First-principles data

Bi2Ir3Ta3 (space group #8) was studied in r2SCAN+rVV10, where its calculated density equals 15.64 g/cm^3, its E_compound − E_competing phases equals 47 meV/atom, its cohesion energy equals 7.05 eV atom⁻¹ and its DOS at the Fermi level equals 0.58 per eV per atom.

Within r2SCAN+rVV10, Au2MgS2 (space group #141) is found to have a calculated density of 7.85 g/cm^3, an E_compound − E_competing phases of 261 meV/atom and a cohesion energy of 3.57 eV atom⁻¹.